According to PBEsol, tetragonal NbLaPb2O6 [I4/m] has a reciprocal of the direction-averaged inverse hole effective mass of 0.646 m₀.

According to r2SCAN, SnGeTiO6 [P312] has a reciprocal of the direction-averaged inverse hole effective mass of 1.734 m₀.

According to r2SCAN, triclinic ordered ZnSiPSb0.5As0.5 [P1] has a reciprocal of the direction-averaged inverse hole effective mass of 0.208 m₀, a highest Γ-point phonon frequency of the simulation cell of 465.1 cm⁻¹ and a ΔE_mix vs. Cc ZnSiPAs and Cc ZnSiPSb of 13.69 meV atom⁻¹.

According to mTASK, cubic LiKGeCl6 [F-43m] (remark: doubtful) has a reciprocal of the direction-averaged inverse hole effective mass of 1.631 m₀.

According to LDA, monoclinic Al3Zn3SbAs2Se3 [Cm] has a reciprocal of the direction-averaged inverse hole effective mass of 0.237 m₀ and a ΔE_mix vs. R3m ZnAlAsSe and R3m ZnAlSbSe of 1.351 meV atom⁻¹.

According to LDA, rhombohedral SnBaTe2 [R-3m] has a reciprocal of the direction-averaged inverse hole effective mass of 0.264 m₀.

At the WC level, tetragonal Cd2GeTe4 [I-4] shows a reciprocal of the direction-averaged inverse hole effective mass of 0.169 m₀.

At the N12 level, tetragonal ordered NaBa0.5Sr0.5Sb [P-4m2] shows a reciprocal of the direction-averaged inverse hole effective mass of 1.045 m₀, a G_VRH of 10.78 GPa, an E_VRH of 27.99 GPa, an elastic stiffness constant C11 of 37.80 GPa and an elastic stiffness constant C12 of 18.01 GPa.

According to LDA, monoclinic ScSb3STe5 [Pm] has a reciprocal of the direction-averaged inverse hole effective mass of 0.225 m₀.

At the vdW-DF3-opt2 level, monoclinic NaK2N9 [C2/m] shows a reciprocal of the direction-averaged inverse hole effective mass of 2.366 m₀.

According to TASK, tetragonal InAsS4 [I-4] has a reciprocal of the direction-averaged inverse hole effective mass of 1.034 m₀.

At the r2SCAN level, MgAg2SiS4 [P-42m] shows a reciprocal of the direction-averaged inverse hole effective mass of 1.125 m₀.